[DFT-r2SCAN] gallium monoarsenide (GaAs) (F-43m), substitutional C on the As site at the Ga-core 90° Shockley partial, Burgers vector 1/6⟨112⟩, line along ⟨110⟩, glide plane (111), core structure: glide set, with the double-period reconstruction, one defect per 16.0 Å of line: nearest-neighbor distance of C at the dislocation core, charge state +1 = 1.97 Å, net atomic charge of C at the dislocation core from Löwdin population analysis, charge state +1 = -0.78 e, core-centre distance of the minimum-energy site, charge +1 = 4.7 Å, percentage excess in Voronoi volume, in the pristine core, at its preferred site in charge state +1 = -0.8 %
[DFT-r2SCAN] Si (Fd-3m), interstitial C at the 30° Shockley partial, Burgers vector 1/6⟨112⟩, line along ⟨110⟩, glide plane (111), core structure: glide set, with its core atoms paired along the line, one defect per 15.4 Å of line: shortest interatomic distance from C in the bulk crystal (charge state 0) = 1.73 Å, Löwdin partial charge of C in the bulk for the 0 charge state = -1.02 e, defect-induced volume change upon relaxation in the bulk, charge 0 = 7.9 Å^3